* zincblende indium phosphide (#216), (H_{i}–B_{In}) defect complex, charge +1, atom: P with 1 H at 1.42 Å and 3 In at 2.56 Å, 1.4 Å from the defect: PBEsol ΔSCF on r²SCAN geometries (remark: such values missed their lab check, which had only other elements; one k-point can split like atoms by about 0.3 eV) P 2p binding energy shift with respect to the pristine bulk 0.55 eV
* hafnium silicate (#141), (V_{Hf}–P_{Si}) defect complex, charge -1, atom: P with 4 O at 1.50 to 1.56 Å, part of the defect: r²SCAN ΔSCF (remark: such values missed their lab check, which had only other elements) P 2p XPS chemical shift vs. P on the Si site (q = +1) -1.14 eV, initial-state contribution to the P 2p core-level shift relative to substitutional P on the Si site in charge state +1 -1.17 eV, final-state screening term in ΔEB(P 2p) relative to P_Si(q = +1) 0.03 eV
* zinc-blende GaP (F-43m), Mo on Ga's site, charge -1, atom: P with 1 Mo at 2.34 Å and 3 Ga at 2.36 Å, 2.3 Å from the defect: r²SCAN ΔSCF (remark: such values missed their lab check, which had only other elements; one k-point can split like atoms by about 0.3 eV) P 2p binding energy shift with respect to the pristine bulk -0.57 eV, initial-state P 2p binding-energy shift with respect to the pristine crystal -0.57 eV, screening contribution to the P 2p binding-energy shift with respect to the pristine crystal 0.00 eV